Er-doped polar orthorhombic ZrO2 (Pca2₁) with Er on 6.25% of cation sites and charge-compensating vacancies on 1.56% of O sites, on a (001) polar-phase template at +2% epitaxial strain, in its own energetically favored orientation, one Zr30Er2O63 quasirandom configuration | HSE06 on r²SCAN+rVV10 geometries (remark: not checked against measurements; 4f levels left out) | computed band gap (counting any defect levels): 4.88 eV
AlN, layered hexagonal, buckling suppressed by constraint, Fe dopant on 8.33% of cation sites, 0 GPa, Al44Fe4N48 quasirandom supercell, single configuration | HSE06 on r²SCAN+rVV10 geometries (remark: this method missed its lab check) | computed band gap (counting any defect levels): 2.08 eV